| formula | space group | system | method | remark | result |
|---|---|---|---|---|---|
| β-Si3N4(0001) with 6.0 NH2 and 6.0 NH per nm² | - | band of the scissor of NH2 bonded to Hf and Si (mixed with the scissor of NH2 bonded to Hf; 3 modes per cell) at the reacting site before the step N-HfCl(NH2)2* + NH3 → N-Hf(NH2)3* + HCl (earlier: HfCl4 binds at N-H and loses Cl as HCl, then NH3 replaces the grafted group's Cl with NH2, releasing HCl (twice)), 1.5 nm² cell | PBEsol | such values missed their lab check in r2SCAN+rVV10 | intensity-weighted average harmonic wavenumber 1499 1/cm |
| HfO₂(1̄11) (monoclinic, hydroxylated, terminal OH 2.3/nm², bridging OH 2.3/nm²) | - | band of the antisymmetric C-H stretch of CH3 bonded to In (4 modes per cell) at the reacting site after the step O-H* + InMe3 → O-InMe2* + CH4, cell covering 1.3 square nanometres | PBEsol | such values missed their lab check in r2SCAN+rVV10; another conformer than in r2SCAN+rVV10; noisy force constants; the product may have lower forms | intensity-weighted average harmonic wavenumber 3051 1/cm |
| diamond-cubic Ge | - | substitutional B neighboring a F interstitial, at the measured lattice, charge 0, Cs symmetry, local vibrational mode: the 2nd highest of 4, an asymmetric Ge-B-Ge stretch | RPBE | - | harmonic frequency calculated in the 64-atom host supercell with one k-point 594 1/cm |
| α-cristobalite SiO₂(101) with a single-silanol density of 4.9 nm⁻² | - | band of the O-H stretch of OH bonded to Hf (the 2nd highest in wavenumber of 3 such; one mode per cell) at the reacting site before the step Hf-O-H* + Hf(NMe2)4 → Hf-O-Hf(NMe2)3* + HNMe2 (earlier: HfCl4 binds at O-H and loses Cl as HCl, then H2O replaces the grafted group's Cl with OH, releasing HCl (three times)), cell covering 1.6 square nanometres | PBEsol | such values missed their lab check in r2SCAN+rVV10 | wave number (harmonic) 3752 1/cm |
| Ru(0001) with 0.25 ML of O in hcp hollows, (2×2) | - | band of the scissor of CH2 bonded to C and two Ru (mixed with the antisymmetric deformation of CH3 bonded to C; one mode per cell) at the reacting site after the step ZnEt2 → ZnEt* + Et*, cell covering 1.0 square nanometres | rev-vdW-DF2 | such values missed their lab check in r2SCAN+rVV10; the product may have lower forms | wave number (harmonic) 1372 1/cm |
| a-InGaZnO₄ terminated by OH at an areal density of 6.9 nm⁻² | - | band of the bend of OH bonded to Ga (mixed with the bend of OH bonded to two Zn; one mode per cell) at the reacting site after the step O-H* + O-ZnEt* → (O)2Zn* + C2H6 (earlier: ZnEt2 binds at O-H and loses Et as C2H6), cell covering 1.2 square nanometres | rev-vdW-DF2 | such values missed their lab check in r2SCAN+rVV10; one small patch, and a learned potential made the glass; the product may have lower forms | wave number (harmonic) 825 1/cm |
| 2H-MoS₂ | P6₃/mmc | substitutional C impurity at the S site neighboring a substitutional N impurity at the S site, 2H polytype, at the measured lattice, charge -1, C3v symmetry, local vibrational mode: the 2nd highest of 4, shared by the defect's C and N | r2SCAN | - | wave number within the harmonic approximation 721 1/cm; localised-mode wavenumber in the harmonic approximation for ¹⁵N rather than ¹⁴N on the defect's N site 712 1/cm; harmonic wavenumber ν̃ with the defect's carbon-12 atom replaced by carbon-13 706 1/cm |
| adsorbate-free Si(001)-(2x1) | - | band of the Si-B stretch of BH2 bonded to Si (one mode per cell) at the reacting site after the step BH3(g) → BH2* + H* (at the two atoms of one dimer (bare Si and bare Si)), cell covering 2.4 square nanometres | r2SCAN+rVV10 | the product may have lower forms | wave number (harmonic) 696 1/cm; harmonic vibrational frequency upon H-to-D isotopic substitution 641 1/cm |